* trigonal CdHgTe3Zn in P3m1, neutral v_Te (site 6 of 6), 36-site supercell, all Δμ = 0 relative to the elemental phases: DFT-r2SCAN defect formation energy 2.29 eV